Calculated properties

A (0 0 1)-oriented surface of NaRuPb2O6 in P21/c, no. 14 (8.1 Å thick) was studied in PBEsol (remark: doubtful: the cells may differ in a second way, such as a distortion that only some of them made, so their differences needn't come from the stated change), where its surface energy γ equals 0.58 J m-2.
Within LDA, a (1 0 0)-oriented surface of Ba4SbI5 in C2/m, no. 12 (10.1 Å thick) (remark: doubtful: it includes the strain energy of another functional's geometry) is found to have a surface energy γ of 0.15 J m-2.
A (11-20)-oriented surface of Zr4SnC2Se in P-6m2, no. 187 (8.5 Å thick) was studied in PBEsol, where its surface energy γ equals 2.13 J m-2.
Within HSE06, a (1 0 0)-oriented surface of MoPtNi2 in I4/mmm, no. 139 (7.5 Å thick) (remark: doubtful: it includes the strain energy of another functional's geometry) is found to have a surface energy γ of 2.55 J m-2.
Within HSE06, a (1 0 0)-oriented surface of Y3IrO in Cmcm, no. 63 (5.5 Å thick) (remark: doubtful: it includes the strain energy of another functional's geometry) is found to have a surface energy γ of 1.22 J m-2.
A (1 0 0)-oriented surface of NbWB in Cmcm, no. 63 (4.9 Å thick) was studied in r2SCAN, where its surface energy γ equals 4.15 J m-2.
Within HSE06, a (0 1 0)-oriented surface of In2Al2AsSb3 in P1, no. 1 (11.0 Å thick) is found to have a surface energy γ of 0.49 J m-2.
Within HSE06, a (1 0 1)-oriented surface of Ti4SiBi2 in I4/mcm, no. 140 (11.1 Å thick) (remark: doubtful: it includes the strain energy of another functional's geometry) is found to have a surface energy γ of 1.43 J m-2.
Within HSE06, the (10-11) surface of MnSn in P6/mmm (10.6 Å film) (remark: doubtful: it includes the strain energy of another functional's geometry) is found to have a surface energy γ of 0.62 J m-2.
A (1 1 0)-oriented surface of Y4CN in Imma, no. 74 (5.0 Å thick) was studied in MACE-MPA-0 (machine-learned potential), where its surface energy γ equals 0.91 J m-2.
Within MS-PBEl, the (110) surface of Ca2Pd3 in Cmce (9.4 Å film) (remark: doubtful: it includes the strain energy of another functional's geometry) is found to have a surface energy γ of 1.15 J m-2.
A (10-10)-oriented surface of Ti3In3Al2 in P-62m, no. 189 (6.4 Å thick) was studied in PET-OMat-S (machine-learned potential), where its surface energy γ equals 1.21 J m-2.
A (0 1 0)-oriented surface of Mn2TiS4 in C2/m, no. 12 (6.6 Å thick) was studied in SevenNet-l3i5 (machine-learned potential), where its surface energy γ equals 0.30 J m-2.
A (0 0 1)-oriented surface of SrLa2SnO6 in P21/c, no. 14 (12.0 Å thick) was studied in LDA (remark: doubtful: it includes the strain energy of another functional's geometry), where its surface energy γ equals 1.03 J m-2.
Within MACE-MPA-0 (machine-learned potential), a (1 1 0)-oriented surface of RuCuAl2 in Fm-3m, no. 225 (10.5 Å thick) is found to have a surface energy γ of 1.40 J m-2.
In the lab, CdO (Fm-3m) shows a mean surface energy of 0.5 J/m² (rough surface enthalpy from heat of dissolution of powder, heat of solution calorimetry). Within SevenNet-l3i5 (machine-learned potential), the (10-10) surface of wurtzite CdO in P63mc (12.6 Å film) is found to have a surface energy γ of 0.68 J m-2.